Formula	Case	Method	Remark	Result
isolated system of one neutral phosphorus atom and one neutral iodine atom	lowest state found, E_int/Vnn, with Vnn the nuclear repulsion energy	scalar-relativistic r2SCAN	not checked against measurements	screening function (1.2 Å apart) 0.00713; screening function (1.3 Å apart) 0.00523; screening function (1.4 Å apart) 0.00371; screening function (1.5 Å apart) 0.00252; screening function (1.6 Å apart) 0.00161; screening function (1.8 Å apart) 0.000431
isolated system of one neutral nickel atom and one neutral technetium atom	lowest state found, E_int/Vnn, with Vnn the nuclear repulsion energy	scalar-relativistic r2SCAN	not checked against measurements; r2SCAN's free Tc atom has a configuration that isn't the lowest in CCSD(T)	screening function (0.9 Å apart) 0.00939; screening function (1 Å apart) 0.00626; screening function (1.1 Å apart) 0.00413; screening function (1.2 Å apart) 0.00268; screening function (1.3 Å apart) 0.00170; screening function (1.4 Å apart) 0.00103
isolated system of one neutral titanium atom and one neutral bromine atom	lowest state found, E_int/Vnn, with Vnn the nuclear repulsion energy	scalar-relativistic r2SCAN	not checked against measurements; r2SCAN's free Ti atom has a configuration that isn't the lowest in CCSD(T)	screening function (1.5 Å apart) 0.00170; screening function (1.6 Å apart) 0.000978; screening function (1.8 Å apart) 3.88e-05; screening function (2 Å apart) -0.000492; screening function (2.2 Å apart) -0.000780
an isolated pair of neutral P and Zn atoms	lowest electronic state found, the interaction energy over the bare nuclei's repulsion	scalar-relativistic r2SCAN	not checked against measurements	screening function (0.5 Å apart) 0.0676; screening function (0.6 Å apart) 0.0467; screening function (0.7 Å apart) 0.0306; screening function (0.8 Å apart) 0.0202; screening function (0.9 Å apart) 0.0138; screening function (1 Å apart) 0.00970
isolated system of one neutral yttrium atom and one neutral indium atom	lowest state found, E_int/Vnn, with Vnn the nuclear repulsion energy	scalar-relativistic r2SCAN	not checked against measurements	screening function (2.2 Å apart) 0.000116; screening function (2.4 Å apart) -1.97e-05; screening function (2.6 Å apart) -0.000103
an isolated pair of neutral S and V atoms	lowest electronic state found, the interaction energy over the bare nuclei's repulsion	scalar-relativistic r2SCAN	not checked against measurements	screening function (0.2 Å apart) 0.270; screening function (0.25 Å apart) 0.217; screening function (0.3 Å apart) 0.172; screening function (0.35 Å apart) 0.137; screening function (0.4 Å apart) 0.110; screening function (0.45 Å apart) 0.0903
isolated system of one neutral argon atom and one neutral indium atom	lowest state found, E_int/Vnn, with Vnn the nuclear repulsion energy	scalar-relativistic r2SCAN	not checked against measurements	screening function (0.6 Å apart) 0.0444; screening function (0.7 Å apart) 0.0307; screening function (0.8 Å apart) 0.0212; screening function (0.9 Å apart) 0.0151; screening function (1 Å apart) 0.0111; screening function (1.1 Å apart) 0.00834
isolated system of one neutral helium atom and one neutral iodine atom	lowest state found, E_int/Vnn, with Vnn the nuclear repulsion energy	scalar-relativistic r2SCAN	not checked against measurements	screening function (0.35 Å apart) 0.147; screening function (0.4 Å apart) 0.121; screening function (0.45 Å apart) 0.101; screening function (0.5 Å apart) 0.0861; screening function (0.6 Å apart) 0.0629; screening function (0.7 Å apart) 0.0457